First-principles data

[GGA-PBEsol] Σ5 (310) symmetric tilt grain boundary about the [001] axis in L12 Al3Sc, with Ti substituting for Sc, GB solute coverage = 0.95 atoms nm⁻² (remark: not checked against measurements): segregation energy relative to the equivalent site in bulk Al3Sc (negative if bound), most stable site = -0.24 eV
[ωB97X-D3(BJ)] gaseous BHMeCl⁺, doublet, cation of: chloro(methyl)borane: Hirshfeld spin population on the methyl ligand = 0.43, Hirshfeld Nα − Nβ for the Cl atom = 0.18
[rev-vdW-DF2] hydroxyl-terminated α-Al2O3(0001) (15.3 μ-OH/nm²), band of the O-H stretch of weakly hydrogen-bonded OH bonded to two Al (one mode per cell) at the reacting site after the step O-H* + O-HfCl3* → (O)2HfCl2* + HCl (earlier: HfCl4 binds at O-H and loses Cl as HCl), 1.4 nm² supercell (remark: such values missed their lab check in r2SCAN+rVV10; the product may have lower forms): wave number (harmonic) = 3464 1/cm
[r²SCAN+rVV10//rev-vdW-DF2] decomposition of surface-bound MoCl5 to surface-bound MoCl4 and Cl on Mo(110) already carrying 8.0 Cl adatoms per nm², 1.12 nm² surface supercell (remark: the same calculation in rev-vdW-DF2 missed its lab check on clean surfaces' barriers; the layer rearranges into a higher form than its reference, and a lower one may exist; an adsorbed state may be short-lived; the barrier may be too high, as the path starts above the reactants' lowest state; the barrier may be too low, as DFT didn't follow the whole path): forward activation barrier from the adsorbed reactant = 0.52 eV, reverse activation energy relative to the separately adsorbed products = 0.70 eV
[r²SCAN+rVV10] shorted FeCAP made of (001)-oriented Pca21 Hf0.5Zr0.5O2 and W(110) electrodes, 8 cation planes thick, ordered alloy, bcc W strained to fit the film, abrupt single-domain model, polarization counted from cubic fluorite, with Nb in place of all the outermost cations and 1/2 O added for each outermost cation at its top interface, polarized toward the top interface, planes counted from the interface that the polarization points away from (remark: not checked against measurements): out-of-plane polar cation–anion displacement in cation layer 8 = 0.40 Å
[HSE06 on r²SCAN geometries] added K atom in a-SiOCN (11% H), EF = Eg/2 above the VBM (remark: not checked against measurements; the glass is a bond-switching model): equilibrium charge state = 1 e
[transition-state theory on rev-vdW-DF2//r²SCAN+rVV10] amorphous HfO2 with 6.7 OH per nm², H2O adsorbed on a full inhibitor layer of hexamethyldisilazane (bound by SiMe3(NHSiMe3) + H* → SiC3H9* + SiC3H11N; 2.5 per nm²), 1.19 nm² cell, gas at 10 Pa (remark: r2SCAN+rVV10 missed its lab check on layers' densities and losses; one patch of a glass that a learned potential made): log₁₀ of the equilibrium fractional surface coverage of the undissociated molecule at 250 °C, reactions excluded = -4.6
[r²SCAN+rVV10] HF adsorbed on bare TiC(100), coverage 0.82 per nm², intact (remark: at best metastable, as a reacted form is lower in r2SCAN+rVV10): net Bader charge of the adsorbate = -0.12 e, work function change upon adsorption = 0.22 eV
[r²SCAN] hexagonal SiC (4H, P6₃mc) containing 3.8×10²⁰ P atoms/cm³ in place of 0.781% of the C atoms, periodic array of neutral dopants, site beside 4 Si (quasi-cubic), at the undoped r2SCAN lattice, site symmetry 3m (remark: not checked against measurements; another form is close in energy, and other methods may prefer it): Δc/c upon cell relaxation = 0.160 %, eigenstrain perpendicular to the c axis = 0.152 %, doping-induced linear strain coefficient β (ε = βN) = 4.08 Å³, calculated change in Eg due only to the lattice strain from the dopants = 0.000 eV
[LAK on r²SCAN geometries] a-In–Ga–Zn–O with cation ratio In:Ga:Zn = 2:1:2, H atom (of a hydroxyl; nearest O at 0.968 and 2.77 Å; its O has In at 2.21 Å (which has 5 O), In at 2.25 Å (6 O)) at interstitial H (charge -1; as a hydroxyl; nearest metals In at 2.6 Å, In at 2.6 Å, Zn at 2.7 Å, Zn at 2.8 Å and Zn at 3.0 Å) (remark: such values missed their lab check, which had only other elements; a learned potential made the glass; it may ionize in a larger cell; metals trap two of the electrons, and in HSE06 such forms are almost never as stable as charge +1; includes a lasting rearrangement of the glass): NQCC C_Q for ²H = 0.304 MHz, quadrupolar asymmetry = 0.01
[B2GP-PLYP-D3(BJ)//ωB97X-D3(BJ)] loss of OAc from GeCl3(OAc) to give GeCl3 in the gas phase (remark: not checked against measurements): ΔE_diss(0 K) = 3.79 eV
[HSE06-D3(BJ)//r²SCAN+rVV10] clean InN (10-10), reaction GaCl(g) → GaCl* (adsorption of a growth species), surface cell area 1.61 nm² (remark: not checked against measurements): ΔE_ads (negative when energetically favorable) = -2.45 eV
[HSE] diamond-cubic Ge, substitutional silver atom (Ag_Ge), net magnetization 0 μB (q = +1), 1 μB (q = 0) (remark: the spin is unsure; the carrier changes its orbital on the way; from an extrapolated curve; such barriers missed their lab check, and real ones can be far lower): classical thermal barrier for hole capture from the 1D configuration-coordinate model, starting charge state 0 = 0.01 eV
[HISS] near-interfacial N-on-O defect (H added) in Al2O3 (amorphous) on In2O3(001) (bixbyite), in bixbyite In2O3, 2.5 Å from interface 1 (remark: one site in one model; the passivant doesn't stay bonded at the defect; its depth differs with its charge; the same calculation in HSE06 missed its lab check): EV-referenced ε(+4/+1) of bixbyite In2O3 = 1.59 eV, EV-referenced ε(+1/0) of bixbyite In2O3 = 1.96 eV
[HSE] a Ga dangling bond (backed by three As) near the interface of Al2O3 on In0.5Ga0.5As(110), 1.1 Å into the In0.5Ga0.5As from interface 1, the upper (110) face of In0.5Ga0.5As against Al2O3, Fermi level at the VBM of In0.5Ga0.5As, against H2 molecules (remark: one site in one model; not checked against measurements): E^f (q = +1), H-passivated site as reference = -0.36 eV, E^f (q = 0), H-passivated site as reference = 0.66 eV
[PBEsol ΔSCF on r²SCAN geometries] β-Si3N4 (P63/m), Si on N's site next to interstitial H, charge 0, on the N site with 3 Si at 1.73 to 1.74 Å, atom: N with 3 Si at 1.71 to 1.76 Å, 2.8 Å from the defect (remark: such values missed their lab check): ΔEB(N 1s) relative to the same site in the perfect lattice = -0.27 eV, N 1s BE shift referenced to the mean over N sites in the pristine host = -0.17 eV
[DD-RSH-CAM] rutile (TiO2), tungsten interstitial defect (W_i) (remark: a lower state may be missing; the guest may have taken a host atom's site; spin-orbit coupling matters here, and is left out; less sure for a partly filled d or f shell; an unsure finite-size correction; this method missed its lab check): charge-state transition level (6+/4+) referenced to the VBM = 3.28 eV, charge-state transition level (6+/4+) under the CBM = 0.79 eV
[a collision-limit estimate on PBE0-D3(BJ)] gas-phase reaction SiCl3(NH2) → SiCl3 + NH2 (remark: not checked against measurements): common logarithm of an upper bound on the high-pressure-limit rate constant in s⁻¹ at 200 °C = -30.3, common logarithm of an upper bound on the high-pressure-limit rate constant in s⁻¹ at 300 °C = -21.9, common logarithm of an upper bound on the high-pressure-limit rate constant in s⁻¹ at 400 °C = -16.0
[B2GP-PLYP-D3(BJ)//ωB97X-D3(BJ)] the gas-phase dissociative electron attachment e⁻ + CF3C≡CH → CF3CC⁻ + H, parent molecule: 3,3,3-trifluoropropyne (remark: not checked against measurements): 0 K thermochemical limit for the reaction = 1.73 eV
[GGA-PBEsol] pseudomorphic Os on Fe(110) (remark: the same calculation in r2SCAN+rVV10 missed its lab check on wetting; a layer relaxed to another structure in this method): energy cost per film atom of growing monolayer 1 from strain-free bulk metal (negative when wetting is favoured) = 0.82 eV, layer-resolved formation energy per atom, ML 2, relative to unstrained bulk metal = 1.42 eV, layer-resolved formation energy per atom, ML 3, relative to unstrained bulk metal = 1.18 eV, excess surface energy of the monolayer-covered substrate over the bare substrate, bulk-metal reference = 2.39 J m-2, binding energy per atom of the first monolayer relative to free atoms (positive = bound) = 8.64 eV, energy per atom to bury the first monolayer beneath the top substrate layer = 0.34 eV
[B3LYP-D4/C-PCM] aqueous cleavage of the Si-O bond of SiF3-OB(OH)3⁻ (a cluster model of borosilicate glass) by HF with H3O⁺, with 3 extra water molecules treated explicitly, 1 mol L⁻¹ preassembled etchant, via an associative pathway (remark: this method missed its lab check): free energy difference at 25 °C between the two points that fix the ωB97M-V barrier (upper minus lower) = 33.3 kJ/mol
[RPBE + harmonic transition-state theory on rescaled rev-vdW-DF2 geometries and vibrations] inward migration of oxygen at the Al/Ir-terminated (110) surface of IrAl, 9.8 at./nm² of adsorbed O (5 per simulation cell), surface-to-subsurface migration of the weakest-bound atom between its most stable sites, final depth up to 2.15 Å, others as surface spectators (remark: not checked against measurements; the saddle leads to a state with another adatom moved): base-10 logarithm of the rate constant in s⁻¹ at 200 °C = -8.4, base-10 logarithm of the rate constant in s⁻¹ at 300 °C = -4.7, base-10 logarithm of the rate constant in s⁻¹ at 400 °C = -2.1
[ωB97M-V//ωB97X-D3(BJ)] gaseous PtF, name: platinum monofluoride (remark: not checked against measurements; unsure, as CCSD(T) disagrees): electron affinity at the fixed neutral geometry = 2.05 eV, adiabatic electron affinity EA_ad = 2.05 eV
[r²SCAN+rVV10] a 5-atom Mo cluster on bare α-MoO3(010), lowest flat-lying form: shortest Mo-Mo internuclear distance in the cluster = 2.42 Å, nearest-neighbour distance to surface O = 1.91 Å, Q_Bader of the cluster = 5.71 e, ms of the cluster (Hirshfeld, net) = 0.4 μB, adhesion energy relative to the free cluster frozen in its supported geometry (positive = bound) = 16.80 eV
[GGA-PBEsol] interstitial O in a stack of orthorhombic Hf0.5Zr0.5O2 between TiN(111) electrodes with 5.6 more O per nm², 1.5 angstrom from the electrode's outer atomic plane at interface no. 2, 6.3×10¹³ per square centimetre (remark: one site in one model; the defect moves or rebonds away from this site; the oxide holds a little charge at the Fermi level; only its sign was checked against measurements): Δφbn (positive if EWF rises) = 0.23 eV
[r²SCAN+rVV10//rev-vdW-DF2] the reaction Ti(HCl)(NH2)Cl3* → Ti(NH2)Cl3* + HCl* on N/Ti-terminated TiN(100) (remark: the same calculation in rev-vdW-DF2 missed its lab check; freeing the products takes more than this barrier; only an estimate, as no saddle converged; a reactant or product has no intact minimum): forward activation barrier from the adsorbed reactant = 0.13 eV
[r²SCAN] Ta3N5 (Cmcm, #63), ruthenium atom occupying a tantalum lattice site (Ru_Ta), 8f position, CN = 6 (N), average neighbour distance 2.09 Å: net atomic charge of Ru from Bader analysis, defect charge state +3 = 1.33 e, net atomic charge of Ru from Bader analysis, defect charge state 0 = 1.71 e, net atomic charge of Ru from Bader analysis, defect charge state -1 = 1.49 e, net atomic charge of Ru from Bader analysis, defect charge state -2 = 1.29 e, net atomic charge of Ru from Bader analysis, defect charge state -3 = 1.13 e
[r²SCAN] C54 TiSi2, sulfur atom occupying a titanium lattice site (S_Ti) (remark: not checked against measurements): lowest principal value of the force dipole tensor (positive when it dilates the crystal) = 6.0 eV, intermediate principal elastic dipole component (sign convention: positive = expansive) = 10.2 eV, highest principal component of the elastic dipole tensor, P_max (positive for expansion of the host) = 10.7 eV
[harmonic transition-state theory on r²SCAN+rVV10//rev-vdW-DF2] the reaction CCCCHO* + O* → CCCCO* + OH* on Ru(10-11) (remark: the same calculation in rev-vdW-DF2 missed its lab check on barriers): log10 of the site-normalized forward rate constant in s⁻¹ at unit coverages, 200 °C = -7.3, log10 of the site-normalized forward rate constant in s⁻¹ at unit coverages, 300 °C = -3.6, log10 of the site-normalized forward rate constant in s⁻¹ at unit coverages, 400 °C = -0.9, log10 of the reverse rate coefficient in s⁻¹ per surface site at 300 °C, for unit coverages of the reacting species = 1.5
[DD-PBE0 on HSE06 geometries] c-Si, substitutional zinc atom neighboring a substitutional zinc atom (Zn_Si–Zn_Si), charge -1, spin 1/2, about C2h symmetry, nucleus: Si with 4 Si at 2.34 to 2.36 Å, 2.34 Å from the atom with the most spin, mean of 4 alike (remark: probably depends on the cell's size; the isotropic part lacks core polarization): isotropic HFCC of ²⁹Si = 0.76 MHz, silicon-29 dipolar hyperfine coupling constant (A∥ − A_iso)/2 = -2.30 MHz
[PBEsol ΔSCF on r²SCAN+rVV10 geometries] bare Ir(111), C atom (in C8H13Pt; bonded to 3 H and Pt; one of 2 alike) of the adsorbed product of the step Pt(MeCp)Me3 → Pt(MeCp)Me2* + Me*, coverage 0.98 per nm² (remark: not checked against measurements; the product may have lower forms): C 1s XPS chemical shift vs. C bonded to 3 H and Pt in gas-phase (MeCp)PtMe3 (adsorbate-free surface work function added) = -0.64 eV
[r²SCAN + transition-state theory with r²SCAN vibrations] Al3Zr (I4/mmm, #139), ZrAl3-type (D0_23), 0.2 at.% Zr-rich (remark: this method missed its lab check on diffusion in compounds; a lower path may exist): local Arrhenius slope −kB ∂ln D/∂(1/T) at 300 °C for net-transport, non-tracer D of Al within the basal plane = 2.18 eV, common logarithm of the basal-plane net-transport diffusivity (not the tracer value) of aluminum in cm²/s at 100 °C = -32.1, common logarithm of the basal-plane net-transport diffusivity (not the tracer value) of aluminum in cm²/s at 300 °C = -21.9, common logarithm of the basal-plane net-transport diffusivity (not the tracer value) of aluminum in cm²/s at 400 °C = -19.1, pre-exponential factor of the net-transport (non-tracer) diffusion coefficient of Al in the basal plane = 0.002 cm²/s, basal-plane activation volume ΔV* of the net-transport diffusion coefficient of Al (not the tracer coefficient) = 0.74 atomic volumes